crystal  case  theory  remark  base-10 logarithm of the equilibrium fractional coverage of the intact adsorbate at 250 °C, without reactions
bare W(110)  Mo(CO)6 adsorbed on a full inhibitor layer of CF3COOH (bound by CF3COOH → C2OF3* + O* + ½ H2; 3.4 per nm²), 1.48 nm² cell, gas at 10 Pa  transition-state theory on optB88-vdW//r2SCAN+rVV10  not checked against measurements; with estimated vibrations  -14.3
amorphous Al2O3 with 7.2 OH/nm²  trichloro(cyclopentadienyl)hafnium adsorbed, 1.11 nm² periodic slab, gas held at 10 Pa  transition-state theory on r2SCAN+rVV10  not checked against measurements; includes a surface proton's move; one patch of a glass that a learned potential made; the slab has a lower form  0.0